| Compound | System | Theory | Remark | C_Q(¹⁷O) [MHz] |
|---|---|---|---|---|
| a-InGaZnO$_{4}$ obtained at a quenching rate of 270 K ps⁻¹ | O atom (bonded to 2 In and 2 Zn; to 1 In, 1 Ga and 1 Zn without the defect; 3.52 Å from the defect) at interstitial H (charge -1; as a hydroxyl; nearest metals In at 2.5 Å, In at 2.5 Å, In at 2.8 Å, Zn at 2.8 Å and In at 3.0 Å) | LAK on r²SCAN geometries | such values missed their lab check; a learned potential made the glass; metals trap two of the electrons, and in HSE06 such forms are almost never as stable as charge +1; the sign means little, as η is near 1 | -1.55 |